rev-vdW-DF2 run on reaction Ru(CH3C(O)CHC(CH2)O)(acac)(CO)2* → Ru(acac)(CO)2* + CH3C(O)CHC(CH2)O* on Ru(10-11), acac: acetylacetonate (remark: this method missed its lab check; close to its periodic image, so may depend on the cell's size) finished: barrier height from the adsorbed reactant to the transition state = 0.51 eV
rev-vdW-DF2 run on vacancy of W in free-standing monolayer WSe2 (2H) under 2% biaxial compression (remark: such values missed their lab check) finished: E(+1/0) - E_VBM = -0.07 eV, E_CBM - E(+1/0) = 1.62 eV, CTL (+1/0) w.r.t. vacuum = -5.31 eV, E(0/-1) - E_VBM = 1.05 eV, E_CBM - E(0/-1) = 0.50 eV, CTL (0/-1) w.r.t. vacuum = -4.19 eV